DFT results

[r2SCAN + T-matrix and Boltzmann transport] zinc-blende AlP [F-43m], Si on P's site, charge -1, no free-carrier scattering, 1e20 defects/cm³ (remark: this method missed its lab check on dopants that give free carriers; the defect's scattering is probably a little low; the change in the bonds probably reaches beyond the atoms calculated): κL reduction at 300 K = 14 %, extra thermal resistivity at T = 300 K = 1.6 m K/kW